Within LDA, Ti-substituted Pca2₁ Hf<sub>0.5</sub>Zr<sub>0.5</sub>O<sub>2</sub>, 12.5% of cation sites ((001) film with ε<sub>xx</sub> = ε<sub>yy</sub> = -2% in the film plane, one quasirandom Hf<sub>14</sub>Zr<sub>14</sub>Ti<sub>4</sub>O<sub>64</sub> supercell, monodomain, index 1 for the long axis, index 3 for the polarization direction relative to fluorite) (remark: not checked against measurements) is found to have a C<sub>11</sub> of 471 GPa, a C<sub>22</sub> of 408 GPa, a C<sub>33</sub> of 418 GPa, a C<sub>23</sub> of 156 GPa, a C<sub>13</sub> of 150 GPa and a C<sub>12</sub> of 211 GPa.
Within PBEsol, La- and F-doped o-HfO<sub>2</sub> (Pca2₁), La on 12.5% of cation sites and F on 6.25% of anion sites (zero stress, single Hf<sub>28</sub>La<sub>4</sub>O<sub>60</sub>F<sub>4</sub> SQS, single domain, axis 1 ∥ long axis, axis 3 ∥ P (fluorite reference)) (remark: not checked against measurements) is found to have a C<sub>11</sub> of 329 GPa, a C<sub>22</sub> of 344 GPa, a C<sub>33</sub> of 356 GPa, a C<sub>23</sub> of 134 GPa, a C<sub>13</sub> of 117 GPa and a C<sub>12</sub> of 133 GPa.